DFT results

Formula, Space group, System, Theory, Remark, Result
HfO₂-covered Ge(001), -, Hf atom (bonded to 7 O at 2.05 to 2.44 Å; 2.5 Å into the amorphous HfO2 from the interface) in a stack, PBEsol ΔSCF on HSE06 geometries, atoms' shifts narrowly missed their lab check; one small model of the interface; the frozen core made Hf's shifts 21% too large in test molecules, Hf 4f BE shift (reference: mean peak position inside the amorphous HfO₂ film) 0.35 eV; initial-state Hf 4f core-level shift with respect to the average line position inside the a-HfO₂ 0.47 eV; screening contribution to the Hf 4f binding energy shift relative to the average in the amorphous HfO₂ interior -0.12 eV
wurtzite-structure AlN containing 8.33 at.% magnesium and 8.33 at.% titanium relative to total cations, -, "(0001)-oriented film at 0% biaxial strain, single Al₄₀Mg₄Ti₄N₄₈ special quasirandom structure, monodomain", DFT-LDA, not checked against measurements, "e33 2.02 C m⁻²; e31 -0.67 C m⁻²; e15 -0.31 C m⁻²; thin-film piezoelectric stress constant e31,f (clamped) -1.50 C m⁻²"
cyclo[C(C(CH₃)₂)CH(O)CHC(CH₂)CHCH]_ad + O_ad → cyclo[C(C(CH₂)(CH₃))CH(O)CHC(CH₂)CHCH]_ad + OH_ad on the (0001) surface of Ru, -, -, rev-vdW-DF2, -, "r(C···H) of the scissile bond in the transition structure 1.49 Å; H-O separation at the saddle point for the nascent bond 1.34 Å; ν‡ (magnitude of the imaginary frequency, fixed slab) 1473 cm⁻¹; net QTAIM charge on the adsorbate in the transition state -1.69 e; zero-point energy correction to the forward activation energy -0.18 eV"
Al₂O₃, R3̄c, "corundum prototype, [101̄0] tensile test, uniaxial stress state", DFT (PBEsol), the same calculation in r2SCAN missed its lab check, ideal strength in tension (first peak of the true stress vs. strain curve) 28.5 GPa
MoO(CH₂CHCH₂) adsorbed on Mo(110) with an O precoverage of 10.7 nm⁻², -, slab cell with a surface area of 1.12 nm², rev-vdW-DF2, "the layer rearranges into a higher form than its reference, and a lower one may exist; the layer has a lower arrangement that the search missed", "net QTAIM charge on the adsorbate -0.39 e; work function change upon adsorption, ΔΦ -0.81 eV; maximum harmonic vibrational wavenumber of the adsorbate 3115 cm⁻¹"
"dried a-SiO₂ with strained, exposed Si atoms and 1.4 free OH groups per nm²", -, "C atom (in C3H5O2; bonded to 2 H and 2 C) of reacted EtCOOH (split into C3H5O2 (on Si) and H (on O)), adsorption density 0.69 nm⁻²", HSE06 ΔSCF on r2SCAN+rVV10 geometries, "its lab check passed, but had no case like this; one small patch, and a learned potential made the glass; the surface is metastable, as it has a lower form; other products may be lower", "C 1s BE (vs. E_vac of the adsorbate-free surface, one-point calibration to experiment) 291.52 eV"
amorphous HfO₂ with 6.7 × 10¹⁴ F atoms/cm², -, "reaction F* + RuO4 → RuO4F* (bound by one of its O in the place of that F), 1.19 nm² surface unit cell, gas-phase pressure of 10 Pa", transition-state theory on optB88-vdW//r2SCAN+rVV10, "r2SCAN+rVV10 missed its lab check on sticking probabilities; one patch of a glass that a learned potential made; the product can fall back, so it assumes a further step that takes 1 s; the slab has a lower form", "log10 of the net turnover frequency in s⁻¹ at 150 °C, neglecting competing reactions -19.2; log10 of the net turnover frequency in s⁻¹ at 250 °C, neglecting competing reactions -17.9; log10 of the net turnover frequency in s⁻¹ at 350 °C, neglecting competing reactions -17.1; log10 of the net turnover frequency in s⁻¹ at 450 °C, neglecting competing reactions -16.4"
one In atom replacing one Al atom 1.1 Å under the Al-terminated (110) face of Al₃Ta, -, -, BEEF-vdW on rescaled rev-vdW-DF2 geometries, the same calculation in rev-vdW-DF2 missed its lab check on pure metals, "substitutional incorporation energy (In source: gaseous InH₃ minus 3/2 H₂, Al sink: crystalline Al) -1.08 eV; impurity segregation energy, E(this site) − E(same site type 4.0 Å deep) -0.51 eV"
elementary step SiH₂F₂* → SiH₂F* + F* at the Ni/Si-terminated (111) surface of NiSi, -, -, rev-vdW-DF2, -, "r(Si···F) of the scissile bond in the transition structure 1.83 Å; ν‡ (magnitude of the imaginary frequency, fixed slab) 202 cm⁻¹; net QTAIM charge on the adsorbate in the transition state -0.33 e; zero-point energy correction to the forward activation energy -0.04 eV"
a parallel bilayer of InSe sliding from AbbA BccB to AbbA CaaC stacking, -, "under a vertical pressure of 0.5 GPa, sites lettered from the bottom, anions in capitals", optB86b-vdW, not checked against measurements; sensitive to the choice of valence shells, potential energy barrier for sliding one layer over the other 26.04 meV per unit cell; E_barrier/A for interlayer sliding 1.859 meV/Å²; maximum shear stress along the interlayer sliding path 402 MPa
gas-phase reaction Si(NMe2)3(SMe) → Si(NMe2)3 + SMe, -, -, r2SCAN-D4//PBE0-D3(BJ), not checked against measurements, reaction enthalpy for bond cleavage at 298 K 352.9 kJ mol⁻¹
single Pt adatom on monolayer WSe₂, -, -, transition-state theory on rev-vdW-DF2 with r2SCAN+rVV10's prefactor, the same calculation in r2SCAN+rVV10 missed its lab check on barriers, "surface-diffusion hop rate per path, lowest-barrier direction, 25 °C 23000 s⁻¹; surface-diffusion hop rate per path, lowest-barrier direction, 100 °C 1.1e+06 s⁻¹; surface-diffusion hop rate per path, lowest-barrier direction, 250 °C 9.7e+07 s⁻¹; surface-diffusion hop rate per path, lowest-barrier direction, 400 °C 1.1e+09 s⁻¹"
RhCl adsorbed on Rh(111) with an Cl precoverage of 3.0 nm⁻², -, slab cell with a surface area of 1.01 nm², rev-vdW-DF2, -, "shortest Rh-Rh bond length at the adsorbate/surface interface 2.44 Å; d(Cl_ads–Rh_surf), shortest 2.43 Å; intra-adsorbate Rh–Cl bond length 2.34 Å"
reaction Ru(chd)(CO)2* → Ru(chd)(CO)* + CO* on Al-terminated RuAl(100), -, "chd: 1,3-cyclohexadiene", harmonic transition-state theory on optB88-vdW//rev-vdW-DF2, the same calculation in rev-vdW-DF2 missed its lab check on barriers, "log10(k_f/s⁻¹) at 200 °C -2.6; log10(k_f/s⁻¹) at 300 °C 0.0; log10(k_f/s⁻¹) at 400 °C 1.9; log10 of the reverse rate constant in s⁻¹ at 300 °C, per site at unit coverages 3.6"
gaseous NH, -, name: imidogen, binary-encounter-Bethe (BEB) theory on Hartree-Fock orbitals with an ωB97M-V threshold, not checked against measurements, Maxwellian EII rate coefficient at kT_e = 2 eV 1.1e-17 m³/s; Maxwellian EII rate coefficient at kT_e = 3 eV 1.5e-16 m³/s; Maxwellian EII rate coefficient at kT_e = 5 eV 1.5e-15 m³/s; Maxwellian EII rate coefficient at kT_e = 10 eV 1e-14 m³/s
Sc-doped wurtzite AlN with Sc on 37.5% of cation sites, -, "no applied stress, one SQS realization with cell contents Al₃₀Sc₁₈N₄₈, uniformly poled (one domain)", r2SCAN meta-GGA, -, elastic constant C11 304 GPa; elastic constant C12 146 GPa; elastic constant C13 134 GPa; elastic constant C33 197 GPa; elastic constant C44 100 GPa
a-InGaZnO₄, -, "O atom (bonded to 1 In and 3 Zn; 3.90 Å from the defect) at an O vacancy holding one H (charge +1; as H on metal; the missing O was bonded to 1 In, 1 Ga and 1 Zn; nearest metals Ga at 1.8 Å, Zn at 2.1 Å, In at 2.4 Å, Zn at 3.0 Å and Ga at 3.5 Å)", LAK on r2SCAN geometries, such values missed their lab check; a learned potential made the glass; includes a lasting rearrangement of the glass, NQCC C_Q for ¹⁷O 1.67 MHz
the gas-phase dissociative ionization e⁻ + Ir(CO)(NO) → Ir(NO) + CO⁺ + 2 e⁻, -, -, PBE0-D3(BJ)//ωB97X-D3(BJ), not checked against measurements, 0 K thermochemical limit for the reaction 16.72 eV
Li4Ba3Sb4, Immm, "r2SCAN structure, axes a < b < c", r2SCAN+SOC + Boltzmann transport with a constant mean free path, "not checked against measurements; without dispersion, so weakly bound layers or chains may lie too far apart; its Fermi surface is small, so slight doping could change this greatly; it has a gap, or nearly one, in some functional, so may be no metal", "transverse ordinary magnetoresistance Δρ/ρ_0 (three-axis mean, B × mean free path = 100 T·nm) 4.6 %; transverse ordinary magnetoresistance Δρ/ρ_0 (three-axis mean, B × mean free path = 1000 T·nm) 230 %; longitudinal Lorentz-force magnetoresistance Δρ/ρ_0 (three-axis mean, B × mean free path = 100 T nm) 0.16 %; longitudinal Lorentz-force magnetoresistance Δρ/ρ_0 (three-axis mean, B × mean free path = 1000 T nm) 2.3 %"
4H-SiC, -, "substitutional In on the C site, 4H, C(h) site, charge state +2, 3 unpaired electrons, free-carrier scattering neglected, defect concentration 1×10²⁰ cm⁻³, directionally averaged", r2SCAN + T-matrix and Boltzmann transport, this method missed its lab check on dopants that give free carriers; the defect's scattering is probably a little low; leaves out scattering by the defect's spin or reorientation, "k_L (T = 300 K, boundary scattering length 20 nm) 23.7 W m⁻¹ K⁻¹; k_L (T = 300 K, boundary scattering length 100 nm) 49.6 W m⁻¹ K⁻¹; k_L (T = 300 K, boundary scattering length 1000 nm) 81.6 W m⁻¹ K⁻¹"
step MoO(OH)* + H* → MoO* + H₂O* on Mo₃Si(110) with Si termination, -, -, harmonic transition-state theory on r2SCAN+rVV10//rev-vdW-DF2, "the same calculation in rev-vdW-DF2 missed its lab check on barriers; the saddle is only one stage's, and another may be higher; DFT didn't follow the whole path", "lg(k_f/s⁻¹) at 200 °C, site-normalised, unit coverages 1.5; lg(k_f/s⁻¹) at 300 °C, site-normalised, unit coverages 3.6; lg(k_f/s⁻¹) at 400 °C, site-normalised, unit coverages 5.1; log10 of the reverse rate constant in s⁻¹ at 300 °C, per site at unit coverages 10.3"
adsorbed CH₂OH on Pt(111), -, -, rev-vdW-DF2, -, net QTAIM charge on the adsorbate 0.13 e; adsorption-induced work function shift Δφ for a surface area of 1.29 nm² per adsorbate -0.31 eV; maximum harmonic vibrational wavenumber of the adsorbate 3533 cm⁻¹
4-layer stack of BN in Ab Bc Ca Ab stacking, -, "stacking read from the bottom up, capitals denote anions, electrostatically doped in a symmetric double-gate geometry, carrier temperature 300 K, ions clamped", rev-vdW-DF2, not checked against measurements; rough if the carriers fill a light pocket, Fermi level (VBM set to zero) when doped with 3×10¹³ holes per square centimetre -1 meV; Fermi level (VBM set to zero) when doped with 1×10¹³ holes per square centimetre 26 meV; Fermi level (VBM set to zero) when doped with 0.3×10¹³ holes per square centimetre 53 meV
(2×1)-O/W(110) with 1/2 ML of O at 3-fold sites, -, "reaction H2 → H* + H* (on the surface's metal atoms), in-plane cell area 1.13 nm²", r2SCAN+rVV10, -, net Bader charge of the reacting W atom at the TS 0.42 e
hydrogenated amorphous silicon carbonitride (SiCN:H) with 21% H (modelled as Si46N32C26H28), -, "reaction Si-H + HF → Si-F + H2 of one molecule with one Si-H bond, at one 1.47 Å bond picked for a low transition state, with the attacked Si bonded to 1 H, 2 N and 1 C, and the leaving H to 1 Si", PBE0-D3(BJ) on r2SCAN+rVV10 geometries, the glass is a bond-switching model; this glass's gap and easiest reactions may be those of defects, "theoretical gamma-point energy gap of the simulation cell before exposure to the molecule 4.65 eV; theoretical E_g (supercell, Γ, pre-reaction complex) 4.71 eV; theoretical HOMO–LUMO gap of the product cell at Γ 4.70 eV"
a single Pt adatom on Cu(100), -, unreacted with the surface, DFT (PBEsol), the same calculation in r2SCAN+rVV10 missed its lab check; the program warned about an electronic state, "−E_ads, relative to the free atom (positive for stable adsorption) 5.59 eV"
reaction Ti(CH3CH(CH3)O)(NH3)* → Ti(CH3CH(CH3)O)(NH2)* + H* on N/Ti-terminated TiN(100), -, -, RPBE//rev-vdW-DF2, "the barrier may be too low, as DFT didn't follow the whole path", "E_TS − E_IS, with the adsorbed reactant as initial state 0.39 eV"
gas-phase dissociative electron attachment e⁻ + ZrCl(OMe)3 → Zr(OMe)3⁻ + Cl, -, -, PBE0-D3(BJ)//ωB97X-D3(BJ), not checked against measurements, 0 K thermochemical limit for the reaction 4.92 eV
"the aqueous conversion of [TiO(NH3)(H2O)4]²⁺ (octahedral, singlet) to [TiO(NH3)(H2O)5]²⁺ (pentagonal bipyramidal, singlet)", -, balanced by liquid water, r2SCAN-D4/SMD//B3LYP-D4 with no outer waters, not checked against measurements, ΔG⦵ at 25 °C 23.4 kJ mol⁻¹
Σ17 (410)[001] symmetric tilt grain boundary in fluorite NiSi2, -, -, DFT (PBEsol), not checked against measurements; a lower structure may exist, W_sep 2.12 J/m²
C, Fd3̄m, "H interstitial complexed with substitutional N, S = 1/2 center, net charge +1, symmetry ~C3v", PBEsol on HSE06 geometries, -, total spin population on the C atoms 0.68 electrons; total spin population on the H atoms 0.13 electrons; total spin population on the N atoms 0.20 electrons
Si(110)/SiO₂ system, -, "Si dangling bond (backed by three Si, a centre of the Pb family) near the interface, 0.9 Å into the Si from interface 1, total charge 0, reaction: Si• + NH3 → Si-NH2 + H", LC-ωPBE, "one path at one site in one model; the released atom ends up bonded, not free; an end point may not be fully relaxed; the path dips below its start; not checked against measurements", energy change from the isolated neutral dangling bond and gaseous NH₃ to the initial state 0.41 eV